Computed values

DFT-HSE06 gives O on P's site in Cu4SnP10 (R3m) (site 9b at 0.16 0.84 0.83) (remark: further charges may be stable) a (−1/+1) transition level above the valence band of 0.99 eV and a (−1/+1) transition level below the conduction band of 0.06 eV. DFT-HSE06 predicts that Si on Al's site in BaGaAlTe4 (P4/nbm) has a (0/+1) donor level above the valence band of 1.56 eV and a (0/+1) donor level below the conduction band of 0.11 eV. r2SCAN with HSE06 band edges predicts that a vanadium-on-Zr antisite defect in V2ZrCaO8 (I-4m2) has a (0/+1) donor level above the valence band of 1.76 eV, a (0/+1) donor level below the conduction band of 2.22 eV, a (−1/0) acceptor level above the valence band of 2.43 eV and a (−1/0) acceptor level below the conduction band of 1.55 eV. r2SCAN with HSE06 band edges gives W on Ta's site in Li8Ta2O9 (P-1) (site 2i at 0.24 0.13 0.64) a (0/+1) donor level above the valence band of 4.30 eV, a (0/+1) donor level below the conduction band of 1.26 eV, a (−1/0) acceptor level above the valence band of 5.03 eV, a (−1/0) acceptor level below the conduction band of 0.54 eV, a (−2/−1) double acceptor level above the valence band of 5.15 eV and a (−2/−1) double acceptor level below the conduction band of 0.42 eV. r2SCAN with HSE06 band edges gives Mn incorporated on the W sublattice in WSrBa2O6 (C2/m) a (0/+1) donor level above the valence band of 1.07 eV, a (0/+1) donor level below the conduction band of 3.23 eV, a (−1/0) acceptor level above the valence band of 1.23 eV, a (−1/0) acceptor level below the conduction band of 3.07 eV, a (−2/−1) double acceptor level above the valence band of 1.54 eV and a (−2/−1) double acceptor level below the conduction band of 2.76 eV. DFT-r2SCAN predicts that an Ag interstitial defect in amorphous HfSiO4 (mean over sites) (remark: the same calculation in HSE06 failed its lab check; a learned potential made the glass) has a (+1/+2) double donor level above the valence band of -0.09 eV, a (0/+1) donor level above the valence band of 3.84 eV, a (−1/0) acceptor level above the valence band of 3.38 eV and a (−1/+1) transition level above the valence band of 3.61 eV. DFT-HSE06 gives a vacancy on the Si sublattice in Y2SrSi3O10 (P-1) (site 2i at 0.17 0.23 0.04) a (+2/+3) triple donor level above the valence band of 0.17 eV. r2SCAN with HSE06 band edges gives Fe incorporated on the Mg sublattice in ordered Mg0.5Hg0.5O (R-3m) a (+1/+2) double donor level above the valence band of 0.60 eV and a (0/+1) donor level below the conduction band of 0.45 eV. r2SCAN with HSE06 band edges predicts that a Te-on-Ge antisite defect in SrGeTeO6 (P312) (remark: further charges may be stable) has a (0/+2) transition level above the valence band of 3.20 eV and a (0/+2) transition level below the conduction band of 1.93 eV. DD-RSH-CAM gives Cr incorporated on the Cu sublattice in wurtzite-stannite CdCu2GeS4 a (0/+1) donor level above the valence band of 1.61 eV. DFT-HSE06 gives a vacancy on the In sublattice in TaInSr2O6 (I4/m) (remark: The perfect crystal gains by a distortion that a defect or a carrier set off in another calculation, so it is probably unstable at 0 K, and these numbers are for the undistorted form) a (+1/+3) transition level above the valence band of 1.04 eV. r2SCAN with HSE06 band edges gives Ni incorporated on the W sublattice in W2Ag3Na3O6F6 (R-3) a (+1/+2) double donor level above the valence band of 0.22 eV, a (+1/+2) double donor level below the conduction band of 3.80 eV, a (0/+1) donor level above the valence band of 0.77 eV, a (0/+1) donor level below the conduction band of 3.25 eV, a (−1/0) acceptor level above the valence band of 1.50 eV and a (−1/0) acceptor level below the conduction band of 2.52 eV. DFT-HSE06 gives a Cu interstitial defect in cristobalite-type BPO4 (remark: further charges may be stable) a (−1/+1) transition level above the valence band of 6.51 eV and a (−1/+1) transition level below the conduction band of 3.00 eV. DD-RSH-CAM predicts that a vacancy on the N sublattice in BiCa2SrN (P4/mmm) (remark: further charges may be stable) has a (+1/+2) double donor level above the valence band of 0.45 eV, a (+1/+2) double donor level below the conduction band of 0.38 eV, a (0/+1) donor level above the valence band of 0.83 eV and a (0/+1) donor level below the conduction band of 0.00 eV. DFT-HSE06 gives a B self-interstitial in Na3BP2 (P21/c) (remark: further charges may be stable) a (+1/+3) transition level above the valence band of 0.20 eV, a (+1/+3) transition level below the conduction band of 2.41 eV, a (−1/+1) transition level above the valence band of 1.22 eV, a (−1/+1) transition level below the conduction band of 1.38 eV, a (−2/−1) double acceptor level above the valence band of 2.34 eV and a (−2/−1) double acceptor level below the conduction band of 0.27 eV. r2SCAN with HSE06 band edges predicts that Ni on Hf's site in orthorhombic-I HfO2 (Pbca) (remark: further charges may be stable) has a (−4/−2) transition level above the valence band of 5.26 eV and a (−4/−2) transition level below the conduction band of 0.71 eV.